Crystal	System	Functional	Shortest N–W distance between the molecule and the surface (N in the molecule, W in the surface) [Å]	net molecular charge in the adsorbed state (Bader partitioning) [e]
bare W(110)	butylamine adsorbed, 1.13 nm² cell	r²SCAN+rVV10	2.28	0.01